Relaxed structures from a DFT study of Zr(CH3O) adsorbed on Si-terminated ZrSi2(021) (axes c < a < b)

They can include metastable forms and reference structures, such as a clean host or a free molecule. Learned potentials proposed many of the starting structures, and made any amorphous part.

A slab (CH3OSi36Zr19), relaxed in rev-vdW-DF2 with the first 30 atoms held:
60
Lattice="9.9472 0 0 -3.7619 9.2084 0 0 0 27.5" pbc="T T F"
Si 2.498 0.55 6
Si 4.559 3.619 6
Si 6.621 6.689 6
Si 7.399 1.712 6.352
Si -0.487 4.781 6.352
Si 1.575 7.851 6.352
Zr 9.669 0.187 7.045
Zr 1.783 3.256 7.045
Zr 3.845 6.326 7.045
Zr 4.782 1.242 7.301
Zr 6.844 4.311 7.301
Zr -1.041 7.381 7.301
Si -0.833 2.787 7.993
Si 1.229 5.856 7.993
Si 3.291 8.926 7.993
Si 2.007 0.879 8.345
Si 4.068 3.949 8.345
Si 6.13 7.018 8.345
Si 5.917 2.707 9.291
Si -1.969 5.777 9.291
Si 0.093 8.846 9.291
Si 8.756 0.8 9.642
Si 0.871 3.869 9.642
Si 2.932 6.939 9.642
Zr 3.141 2.345 10.335
Zr 5.202 5.414 10.335
Zr -2.683 8.484 10.335
Zr 6.14 0.33 10.591
Zr 8.202 3.4 10.591
Zr 0.316 6.469 10.591
Si 0.519 1.877 11.261
Si 2.571 4.955 11.28
Si 4.644 8.019 11.261
Si 5.408 3.049 11.676
Si -2.501 6.129 11.675
Si -0.435 9.206 11.675
Si 7.25 1.812 12.591
Si -0.669 4.94 12.592
Si 1.359 7.959 12.592
Si -3.592 9.094 12.944
Si 2.296 2.956 12.998
Si 4.316 5.965 12.998
Zr 4.593 1.392 13.674
Zr 6.633 4.43 13.674
Zr -1.307 7.559 13.68
Zr -0.365 2.587 13.769
Zr 3.652 8.568 13.769
Zr 1.671 5.559 13.852
Si 1.923 1.041 14.556
Si 3.893 4.067 14.563
Si 5.949 7.033 14.555
Si -0.86 5.054 14.939
Si 1.181 8.093 14.939
Si 7.154 1.876 14.969
Zr 9.662 0.19 15.784
O 9.308 0.421 17.657
H 8.038 1.413 18.946
C 8.875 0.698 18.966
H 4.778 8.979 19.457
H -0.247 1.134 19.552

A slab (CH3OSi36Zr19), relaxed in rev-vdW-DF2 with the first 30 atoms held:
60
Lattice="9.9472 0 0 -3.7619 9.2084 0 0 0 27.5" pbc="T T F"
Si 2.498 0.55 6
Si 4.559 3.619 6
Si 6.621 6.689 6
Si 7.399 1.712 6.352
Si -0.487 4.781 6.352
Si 1.575 7.851 6.352
Zr 9.669 0.187 7.045
Zr 1.783 3.256 7.045
Zr 3.845 6.326 7.045
Zr 4.782 1.242 7.301
Zr 6.844 4.311 7.301
Zr -1.041 7.381 7.301
Si -0.833 2.787 7.993
Si 1.229 5.856 7.993
Si 3.291 8.926 7.993
Si 2.007 0.879 8.345
Si 4.068 3.949 8.345
Si 6.13 7.018 8.345
Si 5.917 2.707 9.291
Si -1.969 5.777 9.291
Si 0.093 8.846 9.291
Si 8.756 0.8 9.642
Si 0.871 3.869 9.642
Si 2.932 6.939 9.642
Zr 3.141 2.345 10.335
Zr 5.202 5.414 10.335
Zr -2.683 8.484 10.335
Zr 6.14 0.33 10.591
Zr 8.202 3.4 10.591
Zr 0.316 6.469 10.591
Si 0.521 1.88 11.261
Si 2.58 4.946 11.261
Si 4.633 8.024 11.28
Si 5.389 3.067 11.675
Si -2.477 6.118 11.676
Si -0.439 9.199 11.675
Si 7.183 1.821 12.592
Si -0.636 4.881 12.591
Si 1.393 8.01 12.592
Si 2.232 2.955 12.944
Si 4.357 6.026 12.998
Si -3.569 9.035 12.998
Zr 4.517 1.421 13.68
Zr 6.654 4.462 13.674
Zr -1.252 7.5 13.674
Zr -0.471 2.429 13.769
Zr 1.697 5.657 13.769
Zr 3.733 8.629 13.852
Si 1.825 0.895 14.556
Si 3.985 4.111 14.556
Si 5.954 7.136 14.563
Si 7.004 1.954 14.939
Si 1.202 8.124 14.939
Si -0.732 4.946 14.969
Zr 1.777 3.261 15.785
O 1.428 3.497 17.658
H 0.095 4.4 18.948
C 1.008 3.783 18.969
H 0.792 2.847 19.509
H 1.796 4.332 19.507

A slab (CH3OSi36Zr19), relaxed in rev-vdW-DF2 with the first 30 atoms held:
60
Lattice="9.9472 0 0 -3.7619 9.2084 0 0 0 27.5" pbc="T T F"
Si 2.498 0.55 6
Si 4.559 3.619 6
Si 6.621 6.689 6
Si 7.399 1.712 6.352
Si -0.487 4.781 6.352
Si 1.575 7.851 6.352
Zr 9.669 0.187 7.045
Zr 1.783 3.256 7.045
Zr 3.845 6.326 7.045
Zr 4.782 1.242 7.301
Zr 6.844 4.311 7.301
Zr -1.041 7.381 7.301
Si -0.833 2.787 7.993
Si 1.229 5.856 7.993
Si 3.291 8.926 7.993
Si 2.007 0.879 8.345
Si 4.068 3.949 8.345
Si 6.13 7.018 8.345
Si 5.917 2.707 9.291
Si -1.969 5.777 9.291
Si 0.093 8.846 9.291
Si 8.756 0.8 9.642
Si 0.871 3.869 9.642
Si 2.932 6.939 9.642
Zr 3.141 2.345 10.335
Zr 5.202 5.414 10.335
Zr -2.683 8.484 10.335
Zr 6.14 0.33 10.591
Zr 8.202 3.4 10.591
Zr 0.316 6.469 10.591
Si 0.521 1.88 11.261
Si 2.58 4.946 11.261
Si 4.633 8.024 11.28
Si 5.389 3.067 11.675
Si -2.478 6.119 11.676
Si -0.439 9.199 11.675
Si 7.182 1.821 12.592
Si -0.636 4.882 12.591
Si 1.393 8.01 12.592
Si 2.232 2.955 12.944
Si 4.357 6.026 12.998
Si -3.569 9.035 12.998
Zr 4.517 1.421 13.68
Zr 6.654 4.462 13.674
Zr -1.252 7.5 13.674
Zr -0.471 2.429 13.769
Zr 1.697 5.657 13.769
Zr 3.733 8.629 13.852
Si 1.825 0.896 14.556
Si 3.985 4.11 14.555
Si 5.954 7.136 14.563
Si 7.004 1.954 14.939
Si 1.202 8.124 14.939
Si -0.732 4.946 14.969
Zr 1.775 3.263 15.784
O 1.409 3.511 17.652
H 0.125 4.526 18.91
C 0.964 3.813 18.952
H 0.625 2.895 19.458
H 1.782 4.262 19.536

A slab (CH3OSi36Zr19), relaxed in rev-vdW-DF2 with the first 30 atoms held:
60
Lattice="9.9472 0 0 -3.7619 9.2084 0 0 0 27.5" pbc="T T F"
Si 2.498 0.55 6
Si 4.559 3.619 6
Si 6.621 6.689 6
Si 7.399 1.712 6.352
Si -0.487 4.781 6.352
Si 1.575 7.851 6.352
Zr 9.669 0.187 7.045
Zr 1.783 3.256 7.045
Zr 3.845 6.326 7.045
Zr 4.782 1.242 7.301
Zr 6.844 4.311 7.301
Zr -1.041 7.381 7.301
Si -0.833 2.787 7.993
Si 1.229 5.856 7.993
Si 3.291 8.926 7.993
Si 2.007 0.879 8.345
Si 4.068 3.949 8.345
Si 6.13 7.018 8.345
Si 5.917 2.707 9.291
Si -1.969 5.777 9.291
Si 0.093 8.846 9.291
Si 8.756 0.8 9.642
Si 0.871 3.869 9.642
Si 2.932 6.939 9.642
Zr 3.141 2.345 10.335
Zr 5.202 5.414 10.335
Zr -2.683 8.484 10.335
Zr 6.14 0.33 10.591
Zr 8.202 3.4 10.591
Zr 0.316 6.469 10.591
Si 0.521 1.88 11.261
Si 2.58 4.946 11.261
Si 4.633 8.024 11.28
Si 5.389 3.067 11.675
Si -2.478 6.119 11.676
Si -0.44 9.199 11.675
Si 7.182 1.821 12.592
Si -0.636 4.882 12.591
Si 1.392 8.01 12.592
Si 2.231 2.955 12.944
Si 4.357 6.026 12.998
Si -3.569 9.035 12.998
Zr 4.516 1.421 13.68
Zr 6.654 4.462 13.674
Zr -1.252 7.5 13.674
Zr -0.471 2.429 13.769
Zr 1.697 5.657 13.769
Zr 3.733 8.629 13.852
Si 1.825 0.895 14.555
Si 3.985 4.111 14.556
Si 5.954 7.137 14.563
Si 7.004 1.954 14.939
Si 1.201 8.124 14.939
Si -0.731 4.946 14.969
Zr 1.776 3.261 15.784
O 1.419 3.5 17.655
H 0.017 4.325 18.927
C 0.981 3.792 18.96
H 0.851 2.859 19.531
H 1.72 4.425 19.474

A slab (CH3OSi36Zr19), relaxed in rev-vdW-DF2 with the first 30 atoms held:
60
Lattice="9.9472 0 0 -3.7619 9.2084 0 0 0 27.5" pbc="T T F"
Si 2.498 0.55 6
Si 4.559 3.619 6
Si 6.621 6.689 6
Si 7.399 1.712 6.352
Si -0.487 4.781 6.352
Si 1.575 7.851 6.352
Zr 9.669 0.187 7.045
Zr 1.783 3.256 7.045
Zr 3.845 6.326 7.045
Zr 4.782 1.242 7.301
Zr 6.844 4.311 7.301
Zr -1.041 7.381 7.301
Si -0.833 2.787 7.993
Si 1.229 5.856 7.993
Si 3.291 8.926 7.993
Si 2.007 0.879 8.345
Si 4.068 3.949 8.345
Si 6.13 7.018 8.345
Si 5.917 2.707 9.291
Si -1.969 5.777 9.291
Si 0.093 8.846 9.291
Si 8.756 0.8 9.642
Si 0.871 3.869 9.642
Si 2.932 6.939 9.642
Zr 3.141 2.345 10.335
Zr 5.202 5.414 10.335
Zr -2.683 8.484 10.335
Zr 6.14 0.33 10.591
Zr 8.202 3.4 10.591
Zr 0.316 6.469 10.591
Si 0.521 1.88 11.261
Si 2.58 4.946 11.261
Si 4.633 8.024 11.28
Si 5.389 3.067 11.675
Si -2.477 6.119 11.676
Si -0.439 9.199 11.675
Si 7.183 1.821 12.592
Si -0.636 4.881 12.591
Si 1.393 8.01 12.592
Si 2.232 2.955 12.944
Si 4.357 6.026 12.998
Si -3.569 9.035 12.998
Zr 4.517 1.421 13.68
Zr 6.654 4.462 13.674
Zr -1.252 7.5 13.674
Zr -0.471 2.429 13.769
Zr 1.697 5.657 13.769
Zr 3.733 8.629 13.852
Si 1.825 0.895 14.556
Si 3.985 4.111 14.555
Si 5.954 7.136 14.563
Si 7.004 1.954 14.939
Si 1.202 8.124 14.939
Si -0.732 4.946 14.969
Zr 1.777 3.262 15.785
O 1.424 3.502 17.656
H 0.034 4.329 18.939
C 0.998 3.795 18.964
H 0.873 2.863 19.538
H 1.742 4.43 19.471
